Simulation summary

[r2SCAN + Kubo-Greenwood on PBEsol geometries] copper (Cu) in Fm-3m, hafnium atoms randomly occupying copper lattice sites, 2.9 per 100 lattice sites, atoms at rest, averaged over directions: residual (zero-temperature) resistivity = 25.1 uOhm cm, specific residual resistivity of the defects ρ_0/c = 8.7 μΩ cm per % of sites
[r2SCAN + Kubo-Greenwood on PBEsol geometries] RuAl in Pm-3m, randomly placed P atoms on Al sites, 11.8 per 100 lattice sites, or 24% of the Al sites, atoms at rest, averaged over directions: residual (zero-temperature) resistivity = 19.0 uOhm cm, specific residual resistivity of the defects ρ_0/c = 1.6 μΩ cm per % of sites
[PBEsol + Kubo-Greenwood] NiSi in Pnma, randomly placed Hf atoms on Si sites, 3.1 per 100 lattice sites, or 6% of the Si sites, atoms at rest, averaged over directions (remark: many defects may have changed form on relaxing): residual (zero-temperature) resistivity = 63.3 uOhm cm, specific residual resistivity of the defects ρ_0/c = 20 μΩ cm per % of sites
[PBEsol + Kubo-Greenwood] scandium trialuminide (Al3Sc) in Pm-3m, molybdenum atoms randomly occupying scandium lattice sites, 12.0 per 100 lattice sites, or 48% of the Sc sites, atoms at rest, averaged over directions: residual (zero-temperature) resistivity = 114 uOhm cm, specific residual resistivity of the defects ρ_0/c = 9.5 μΩ cm per % of sites